DFT results

DFT (PBEsol) gives MgSiPAs (space group Cc) a minimum optical phonon frequency ω_min at the Γ point (imaginary modes negative) of 85.16 cm⁻¹.
MACE-MPA-0 (machine-learned potential) predicts that intermetallic TaIr5 (space group Cmmm) has a minimum optical phonon frequency ω_min at the Γ point (imaginary modes negative) of 99.03 cm⁻¹.
MACE-MPA-0 (machine-learned potential) gives LaAgInGa (space group F-43m) a minimum optical phonon frequency ω_min at the Γ point (imaginary modes negative) of 92.78 cm⁻¹.
SevenNet-l3i5+D3(BJ) (machine-learned potential) predicts that SrSiAs2O8 (space group C2/m) has a minimum optical phonon frequency ω_min at the Γ point (imaginary modes negative) of 42.76 cm⁻¹.
MACE-MPA-0 (machine-learned potential) gives intermetallic Ru4FeAl5 (space group P4/mmm) a minimum optical phonon frequency ω_min at the Γ point (imaginary modes negative) of 77.73 cm⁻¹.
DFT (PBEsol) predicts that HfRhNiSn (space group F-43m) has a minimum optical phonon frequency ω_min at the Γ point (imaginary modes negative) of 76.55 cm⁻¹.
MACE-MPA-0 (machine-learned potential) gives the hafnium nickel arsenide HfNi2As2 (space group P-3m1) a minimum optical phonon frequency ω_min at the Γ point (imaginary modes negative) of 80.08 cm⁻¹.
PET-MAD-S 1.6 (machine-learned potential) gives Ti6CN2 (space group P42/mnm) a minimum optical phonon frequency ω_min at the Γ point (imaginary modes negative) of 136.9 cm⁻¹.